First-principles data

Task: estimate the r2SCAN+rVV10 result for tetragonal Sr3AlO4F [I4/mcm, no. 140].
Answer: mean atomic volume 14.0 Å3/atom

Q: What does VASP (PBEsol with hybrid band edges) give for ZnTe with 10% CdTe, doped with 10^19.3 cm⁻³ Li, grown at 1000 °C with anion share 1?
A: The log10 of the hole concentration in cm⁻³ is 18.68, the decimal logarithm of the compensation charge density in cm⁻³ is 18.83 and the supersaturation expressed as a chemical potential difference is -0.341 eV.